Computed values

Compound	Symmetry	System	Method	Remark	ΔE_f [eV]
MgAl2O4 spinel	Fd-3m	neutral Al vacancy, 28-atom cell, from the pure elements	DFT (r2SCAN)	-	12.79
Sn6As3I2Cl	C2/m	neutral iodine on the arsenic site (site 2 of 2), 36-atom simulation cell, with respect to the elemental phases	DFT (r2SCAN)	doubtful: it includes the strain energy of another functional's geometry	0.55
r-BN	-	neutral vacancy on the boron sublattice, supercell of 50 atoms, under nitrogen-rich conditions	rVV10	-	7.16
CoAgCu2Al6	P3m1	neutral cobalt on the copper site (next to 8 Al and 3 Co), 30-atom simulation cell, with respect to the elemental phases	TPSS	doubtful: it includes the strain energy of another functional's geometry	-0.82
Cd4Hg2SSe5	P3m1	neutral vacancy on the cadmium sublattice (site 4 of 4), 36-atom simulation cell, with respect to the elemental phases	DFT (LDA)	doubtful: it includes the strain energy of another functional's geometry	3.55
AsPTe3	-	neutral vacancy on the phosphorus sublattice in a sheet, 30-atom simulation cell, with respect to the elemental phases	DFT (r2SCAN)	doubtful: it includes the strain energy of another functional's geometry	1.26
SnSi4C5	P3m1	neutral silicon on the carbon site (site 2 of 5), 40-atom simulation cell, with respect to the elemental phases	PET-OMat-S (machine-learned potential)	-	3.31
Sc2GaBi3	P-6m2	neutral native gallium interstitial, 24-atom simulation cell, with respect to the elemental phases	DFT (PBE)	-	0.32
CdNiO2	R-3m	neutral vacancy on the nickel sublattice, 32-atom simulation cell, with respect to the elemental phases	DFT (LDA)	doubtful: it includes the strain energy of another functional's geometry	1.34
Fe4CoNi3	Cmmm	neutral nickel on the iron site, 32-atom simulation cell, with respect to the elemental phases	DFT (PBE)	-	-0.09
RbZn4As3	P4/mmm	neutral vacancy on the arsenic sublattice (4-fold site), 32-atom simulation cell, with respect to the elemental phases	r2SCAN+rVV10	doubtful: it includes the strain energy of another functional's geometry	2.36
Hf4C3N	Pm-3m	neutral vacancy on the carbon sublattice, 32-atom simulation cell, with respect to the elemental phases	DFT (PBE)	-	1.53
willemite-II Si3N4	I-43d	neutral H interstitial, 28-atom cell, N-rich	DFT (LDA)	-	2.76
Al8C3N4	R-3m	neutral vacancy on the nitrogen sublattice (site 2 of 2), 45-atom simulation cell, with respect to the elemental phases	PET-OMAD-S (machine-learned potential)	-	3.95
Ga2SeS	P-3m1	neutral lithium interstitial defect, 48-atom simulation cell, with respect to the elemental phases	PET-OMat-S+D3(BJ) (machine-learned potential)	-	-1.03
In2AlAsSb2	P3m1	neutral In vacancy (next to 1 As and 3 Sb), under +2% of biaxial strain in the (0001) plane (on the ordered crystal's own axes), 24-atom cell, from the pure elements	DFT (LDA)	doubtful: it includes the strain energy of another functional's geometry	2.67
Pb5SnS4Se2	P1	neutral vacancy on the lead sublattice (site 2 of 5), 36-atom simulation cell, with respect to the elemental phases	MACE-MPA-0 (machine-learned potential)	-	1.19
Sn3SiC4	P-43m	neutral C vacancy, 32-atom cell, from the pure elements	DFT (PBEsol)	-	1.50
In3Al2As5	R3m	neutral indium on the aluminum site (site 1 of 2), 40-atom simulation cell, with respect to the elemental phases	DFT (LDA)	doubtful: it includes the strain energy of another functional's geometry	0.31
Cd4S2SeTe	Pm	neutral cadmium on the tellurium site, 32-atom simulation cell, with respect to the elemental phases	DFT (r2SCAN)	-	2.74
Zr2GeSiS2	P-4m2	neutral Ge vacancy, 24-atom cell, from the pure elements	PET-OMat-S (machine-learned potential)	-	1.90
In4AlPAs4	Cm	neutral vacancy on the indium sublattice (site 1 of 4), 30-atom simulation cell, with respect to the elemental phases	DFT (LDA)	-	3.46
SiP	-	neutral P vacancy (site 1 of 3) in a sheet, 36-atom cell, Si-rich	PBE+D3(BJ)	doubtful: it includes the strain energy of another functional's geometry	2.81
TiMoAl6	C2/m	neutral molybdenum on the aluminum site (next to 8 Al, 1 Mo and 3 Ti), 24-atom simulation cell, with respect to the elemental phases	rev-vdW-DF2	doubtful: it includes the strain energy of another functional's geometry	1.41